Simulation summary

With MS1, we obtain for PbSn4S5 (I4) (remark: doubtful: it includes the strain energy of another functional's geometry) an E_f of -0.35 eV/atom.
Calculations on a Zr dopant on a Nb site (ZrNb) in Nb4O5 (P42/nmc) (1 in 16) with r²SCAN yield a substitution energy E_sub of -1.21 eV.
With PBEsol, we obtain for a Zr dopant on a Ca site (ZrCa) in BaSrCa2Pt (P2/m) (1 in 12) a substitution energy E_sub of 1.25 eV.
With HSE06, we obtain for MgInBi (F-43m) a theoretical HOMO-LUMO energy gap ΔEHL of 0.054 eV.
Calculations on a Sb dopant on a Rh site (SbRh) in Ca3CoRhO6 (R-3c) (1 in 4) with PBEsol yield a total magnetic moment per cell of 14 Bohr magnetons and a maximum local spin moment of 2.621 Bohr magnetons.
Calculations on SrCuO2 (Cmcm) with SOGGA11 yield a D(E) averaged from about 0.4 eV below to about 0.4 eV above EF of 0.188 states/eV per atom.
Calculations on the (100) surface plane of YCo2BGe (I4mm) (3.7 Å film) with PBEsol (remark: doubtful) yield a D(E) averaged from about 0.2 eV below to about 0.2 eV above EF of 0.862 states/eV per atom.
Calculations on Nb substituting for V in HfVF6 (Fm-3m) (1 in 4) with SOGGA (remark: doubtful: it includes the strain energy of another functional's geometry) yield a substitution energy E_sub of 2.14 eV.
Calculations on the (001) surface plane of NdY3S6 (P21/m) (10.6 Å film) with PBEsol yield a maximum local spin moment of 3.056 Bohr magnetons.
Calculations on a film, in (001) orientation, of RbTiSe2 (about 8 Å thick (on the ordered crystal's own axes), with Te for the outermost Se) with PBEsol yield a ⟨dNN⟩ of 2.703 Å, a thickness d from the bottommost to the topmost atom of 7.274 Å and a distance from a substituted site to the nearest host atom in the film of 2.523 Å.
With BEEF-vdW, we obtain for an Al dopant on an Au site (AlAu) in TiAu4 (I4/m) (4.17% Al) (remark: doubtful: the average over energy may be far from the value at the Fermi level itself, and can even change the other way) a D(E) averaged from about 0.4 eV below to about 0.4 eV above EF of 0.778 states/eV per atom.
With r2SCANh, we obtain for Cs substituting for K (next to 6 Bi and 8 K) in K5AuBi2 (R-3m) (1 in 20) a theoretical maximum bandgap in the neighbourhood of the Fermi energy of 1.131 eV and a theoretical HOMO-LUMO energy gap ΔEHL of 1.131 eV.
Calculations on a Ga dopant on a Si site (GaSi) (site 2 of 2) in SiO2 (Cc) (1 in 16) with PBEsol yield a lattice constant a of 5.061 Å, a unit-cell parameter b of 8.804 Å, a lattice parameter c of 8.465 Å, an average of the 4 shortest interatomic distances from the doping site of 1.818 Å and a relative change in volume per atom of 2.236 %.
Calculations on RuCo2Al (Fm-3m) with PBEsol (remark: without LO-TO splitting) yield a maximum zone-center phonon frequency (no LO-TO splitting) of 323 cm⁻¹.
With PBEsol, we obtain for Hf2PdCu2 (P4/mbm) a D(E) averaged from about 0.2 eV below to about 0.2 eV above EF of 0.771 states/eV per atom, a shear modulus (VRH average) of 60.56 GPa, a Young's modulus (Voigt–Reuss–Hill average) of 161.5 GPa, an elastic stiffness constant C11 of 229.0 GPa, an elastic stiffness constant C12 of 133.4 GPa and an elastic stiffness constant C13 of 128.1 GPa.
With PBEsol, we obtain for Mg substituting for Ir (13-fold site) in Ir3Si (I4/mcm) (1 in 24) a D(E) averaged from about 0.4 eV below to about 0.4 eV above EF of 0.574 states/eV per atom.